First-principles data

formula	space group	theory	remark	formation energy [eV/atom]
Ta3Nb3Ge2	R32	DFT (PBE)	-	-0.20
NbFe₂Ge₂	Pbcm	DFT (PBE)	-	-0.18
TiW₃Se₅Te₃	Pm	PET-MAD-S 1.6 (machine-learned potential)	doubtful: it includes the strain energy of another functional's geometry	-0.52
WSi₂O₆	C222	DFT-LDA	doubtful: it includes the strain energy of another functional's geometry	-2.51
HfGe₂SiO₈	Cmm2	revPBE	doubtful: it includes the strain energy of another functional's geometry	-2.05
Al4As3Sb	Cm	RPBE+D3	doubtful: it includes the strain energy of another functional's geometry	-0.37
GaScSe₂Te	R3m	r2SCAN+rVV10	-	-1.08
Sn₂Au₃Ag₃	Pm	MACE-MPA-0 (machine-learned potential)	-	-0.07